Simulation summary

formula, space group, system, theory, remark, result
Nb₂GaAlO₈, #8, -, TPSS, doubtful: it includes the strain energy of another functional's geometry, heat of formation -2.64 eV atom⁻¹
LaNiSnSi, Cmcm, +1.8% shear strain between [100] and [010], SevenNet-0 (machine-learned potential), -, E_strained − E_unstrained 0.310 meV atom⁻¹; shear stress 0.278 GPa
Al₂Rh₃Pt₃, #47, -, HSE06, doubtful: it includes the strain energy of another functional's geometry, heat of formation -0.75 eV atom⁻¹
SrZnIn3, I4mm, -, PBEsol, -, volume per atom 25.2 Å³ per atom
NiIr₈, #139, -1.5% uniaxial strain along [100], HSE06, -, density of states N(E) averaged over approximately E_F ± 0.2 eV 0.841 states/eV per atom; E_strained − E_unstrained 5.711 meV atom⁻¹; stress along the uniaxial loading direction (positive for tension) -9.186 GPa
ZnCuNiY, #160, -1% uniaxial strain along [11-20], PBEsol, -, volume per atom 16.4 Å³ per atom
YCoAlGa, Cmc21, -, r²SCAN, -, density of states N(E) averaged over approximately E_F ± 0.2 eV 0.718 states/eV per atom
6R-tantalum diselenide, #160, at 1.5 GPa, OFR2, -, density of states N(E) averaged over approximately E_F ± 0.2 eV 0.608 states/eV per atom
B2 WMo, Pm-3m, -, TPSS, -, volume per atom 15.7 Å³ per atom
AlAgMg₂S₄, #82, -, r²SCAN, -, energy relative to the I4̄2m ordering 15.01 meV atom⁻¹
Sn₃Ag₈, #12, -, PBEsol, -, heat of formation -0.02 eV atom⁻¹
C₄H₄GaI₃N₂, #2, -, HISS+SOC, -, calculated smallest direct gap 3.566 eV
CaGeTe₂, #123, -, PET-OMAD-S (machine-learned potential), -, lowest Γ-point phonon frequency excluding acoustic modes (imaginary reported as negative) -98.35 cm-1
Cr₄WMo, #51, -, PBEsol, -, calculated VBM–CBM gap 0.00 eV
α-magnesium pyrovanadate, -, -, PBEsol, without LO-TO splitting, maximum zone-center phonon frequency (no LO-TO splitting) 986 cm-1
PtFeSe, #164, -, rev-vdW-DF2, -, heat of formation -0.03 eV atom⁻¹